DFT results

In5N2PAs2 (Cm) / rev-vdW-DF2 / computed band gap: 0.00 eV
TlBiTe2 (R3m) / HISS / computed band gap: 1.02 eV
SnAl2S (I-42d) / PET-OMAD-S (machine-learned potential) (remark: without LO-TO splitting) / top optical phonon: 335 cm-1
β-tin (I4_1/amd), +2% (110) biaxial strain / PET-OMAD-S (machine-learned potential) / energy relative to the unstrained cell: 5.671 meV/atom / mean in-plane stress, positive in tension: 1.671 GPa
Al5PdY (P4/mmm) / HSE06 / density of states within about 0.2 eV of the Fermi level: 0.270 states/eV per atom
AlB2N3 (Imm2), +1% (010) biaxial strain / PBEsol / energy relative to the unstrained cell: 2.923 meV/atom / mean in-plane stress, positive in tension: 6.521 GPa
SrZn2SnGe (I4mm) / PBEsol (remark: without LO-TO splitting) / top optical phonon: 206 cm-1
AcCsS2 (P6_3/mmc) / PBEsol / mean electron mass: 0.56 m_e
PtGdZnGe2 (I-4m2), with the lattice vectors of MgGdPtGe2 / PBEsol / density of states within about 0.2 eV of the Fermi level: 0.310 states/eV per atom / spin polarisation near the Fermi level: -34.09 % / largest spin moment on one atom: 6.978 μB
MgZn2S2Se (P3m1) / r2SCAN / energy of formation: -1.15 eV/atom
MoHfGe (Pnma), +4.5% (100) biaxial strain / PBEsol (remark: without LO-TO splitting) / top optical phonon: 271 cm-1
AsSeBr (P2_1/m) / rVV10 (remark: without LO-TO splitting) / top optical phonon: 237 cm-1
YAu4In (Cmmm) / BLYP / volume: 21.4 Å³/atom
La3Te2S (P-3m1), at 6 GPa / LDA / density of states within about 0.2 eV of the Fermi level: 0.587 states/eV per atom
Sc2SbSe (P-6m2) / LDA / lowest optical phonon at the zone centre (negative if imaginary): 139.5 cm⁻¹
Pt2RuSc3 (P4/mmm) / PET-OMat-S (machine-learned potential) / lowest optical phonon at the zone centre (negative if imaginary): 73.87 cm⁻¹
TlO3Cl (R3m) / LDA / energy of formation: -0.57 eV/atom; vs measured: TlO3Cl (phase not stated): formation enthalpy = -134 kJ/mol (298 K)
PdSr3Ba (Pm-3m) / PBEsol (remark: without LO-TO splitting) / top optical phonon: 133 cm-1
Mg4La2ZnHg3 (Amm2) / PET-OMat-S (machine-learned potential) (remark: doubtful: the cell and its end members may not have kept one structure) / energy of mixing from Mg2LaZn2 and Mg2LaHg2 in the I4/mmm structure: 2.313 meV/atom
Si2CGe (Pmm2), -1.5% [010] uniaxial strain / HSE06 / volume: 15.3 Å³/atom
NbTa5 (P4/mmm) / r2SCAN+rVV10 / density of states within about 0.2 eV of the Fermi level: 1.319 states/eV per atom
GeN (Pnnm) / r2SCAN (remark: without LO-TO splitting) / top optical phonon: 869 cm-1
AlGa2B2P5 (Cm), with the lattice vectors of Ga2AlB2As5 / MS-PBEl / computed band gap: 1.34 eV
ZnSn3SeTe3 (Amm2) / PBEsol / shear modulus (Hill average): 18.99 GPa / Young's modulus (Hill average): 48.23 GPa / highest zone-centre vibration of the computed cell: 156.2 cm⁻¹ / Poisson's ratio (Hill average): 0.270 / longitudinal speed of sound in a polycrystal: 3.100 km/s / transverse speed of sound in a polycrystal: 1.740 km/s